crystal, symmetry, case, theory, remark, result
single Bi atom on freestanding graphene containing a 21.8° tilt grain boundary composed of 5-7 rings, -, -, r²SCAN+rVV10, not checked against measurements; assumes that the spin changes freely, barrier to pass through the sheet from where it lands 10.43 eV
amorphous InGaZnO4 of low density (5.53 g/cm³), -, "Ga atom (bonded to 4 O; 3.59 Å from the defect) at interstitial H (charge -1; as H on metal; nearest metals In at 2.0 Å, In at 2.0 Å, Zn at 2.4 Å, Zn at 2.9 Å and In at 3.1 Å)", r²SCAN, "not checked against measurements; a learned potential made the glass; usually not the lowest form at this charge; without the cell's charged background, about 0.2 eV higher per unit of positive charge; with the core hole its sign may differ", initial-state Ga 1s binding-energy shift (relative to its element's mean in the defect-free film) -0.51 eV; initial-state Ga 1s binding-energy shift (relative to the same atom without the defect) -0.03 eV
rhombohedral yttrium oxide fluoride, -, "Hf-for-Y substitution, chemical potentials referenced to the elemental phases", HSE, a hybrid suits this metal reservoir poorly; not checked against measurements, formation energy with Fermi level in mid gap 0.53 eV; most stable charge with Fermi level in mid gap 1 e; formation energy with Fermi level at valence band top (charge +1) -2.79 eV; formation energy with Fermi level at valence band top (charge 0) 3.07 eV; formation energy with Fermi level at valence band top (charge -1) 9.15 eV
β-Si3N4 (0001) facet functionalized with NH2 at 6.0/nm² and NH at 6.0/nm², -, "Cl atom (in ClH3NSi; bonded to Si) of the adsorbed product of the step N-SiHCl2* + NH3 → N-SiHCl(NH2)* + HCl (earlier: SiHCl3 binds at N-H and loses Cl as HCl), adsorbed at an areal density of 0.67/nm²", r²SCAN on r²SCAN+rVV10 geometries, the product may have lower forms, "Bader charge of Cl (ground state) -0.80 e; Bader charge of Cl (with the core hole, counting its charge) 0.01 e; adsorbate's gain of Bader electrons with the core hole (which overstates the charge transfer) 0.12"
platinum (Pt), "Fm-3m, #225", N in an interstitial site at the coherent twin boundary with (111) twin plane, r²SCAN, not checked against measurements, "segregation energy (on the lowest site in the fault, negative if bound) -0.202 eV"
ion-pair production in the gas phase (e + BiBr3 → BiBr2⁺ + Br⁻ + e), -, -, CCSD(T)//ωB97X-D3(BJ), not checked against measurements, thermochemical threshold energy at 0 K 7.28 eV
oxidative addition Pt(CH2CHCH2)2(g) + HI(g) → PtH(CH2CHCH2)2I(g), -, -, ωB97X-D3(BJ), "a species has a lower, rearranged form", Hirshfeld charge on the Pt in the product 0.41 e
substitutional Al on an Ga site with added F near the amorphous Al2O3/amorphous InGaZnO4 interface, -, "within non-crystalline InGaZnO4, 0.4 Å from interface no. 1", r²SCAN, one site in one model; includes a wider rearrangement of the stack; not checked against measurements, "passivation reaction energy (negative if exothermic) exchanging atoms with F2 molecules (Fermi level at mid-gap of amorphous InGaZnO4) -2.00 eV; passivation reaction energy (negative if exothermic) from HF, releasing 1/2 H2 (Fermi level at mid-gap of amorphous InGaZnO4) 0.82 eV"